Computed values

We ran optB88-vdW//rev-vdW-DF2 on NH3 adsorbed on Ru(0001) precovered with 5.9 NH per nm² (1.02 nm² cell) (remark: the same calculation in rev-vdW-DF2 missed its lab check on clean surfaces) and found that its E_ads (negative if bound) is -0.93 eV and its change in adsorption energy relative to the clean surface (positive = weaker binding) is 0.24 eV.

We ran RPBE//rev-vdW-DF2 on CF4 on Cu(111) (remark: the same calculation in rev-vdW-DF2 missed its lab check) and found that its E_ads (negative if bound) is 0.08 eV and its ΔE_f (vs. HF(g), CH4(g), H2(g)) is 3.05 eV.